According to LAK on r2SCAN geometries, an O atom (bonded to 2 Ga and 1 Zn; 3.64 Å from the defect) at an O vacancy (charge +2; the missing O was bonded to 1 Ga and 3 Zn; nearest metals Ga at 2.3 Å, Zn at 2.6 Å, Zn at 3.1 Å, Zn at 3.5 Å and Ga at 3.6 Å) in a-InGaZnO$_4$ at a low density of 5.53 g/cm³ (remark: such values missed their lab check; a learned potential made the glass) has a ¹⁷O quadrupolar coupling constant C_Q of 4.65 MHz.